DFT results

Calculations on a neutral C vacancy (next to 4 Si) in SnSiC2 in P3m1 (32-atom cell) with PBEsol yield an average nearest-neighbor outward relaxation at the defect site of 0.052 Å and a largest displacement of a host atom of 0.199 Å. With PBEsol, we obtain for the (010) surface of MgCd3S4 in P21/m (9.5 Å film) a mean nearest-neighbour distance of 2.577 Å, a film thickness (nucleus to nucleus) of 7.675 Å and a shortest interatomic distance of 2.426 Å. Calculations on BaPbSSe in R3m with SevenNet-0 (machine-learned potential) yield a compression modulus of 40 GPa. Calculations on TiWC in P3m1 with PBE (remark: doubtful: it includes the strain energy of another functional's geometry) yield an E_f of -0.51 eV atom⁻¹. Calculations on the point defect V_Mo× (site 1 of 3) in WMo3S8 in Pmm2 (24-site supercell) with r2SCANh (remark: doubtful: the moment doesn't fit the electron count, so bands are partly filled on this k-mesh) yield a computed energy gap between occupied and unoccupied states of 0.000 eV, a total magnetic moment per cell of 1.5 Bohr magnetons and a maximum site-projected spin moment of 0.152 Bohr magnetons. With r²SCAN, we obtain for HfN in P63/mmc (-3% biaxial strain in the (0001) plane) a density of states within about 0.4 eV of the Fermi energy of 0.261 states/eV per atom. Calculations on In3AsP2 in Cmc21 with PET-OMAD-S (machine-learned potential) yield a volume of 26.3 Å3/atom. Calculations on Co3Ag in Pmmn with EAM (force field) yield a compression modulus of 159 GPa.